Calculated properties

| Crystal | Case | Method | Minimum harmonic wave number [1/cm] |
|---|---|---|---|
| gaseous Ru(C5H4Me)2 | from the crystal with space group P21/c, 4 formula units per primitive cell, hypothetical packing copied from the Fe analogue | rev-vdW-DF2 | 25 |
| gaseous Os(tfac)2(CO)2 | from the crystal with space group P-1, 2 formula units per primitive cell, hypothetical packing copied from the Ru analogue, an ordered model of a disordered crystal | rev-vdW-DF2 | 18 |
| gaseous MgNb2(C2H6O)2(OEt)12 (C2H6O has SMILES CCO) | from the crystal with space group P-1, 1 formula unit per primitive cell, an ordered model of a disordered crystal | rev-vdW-DF2 | 15 |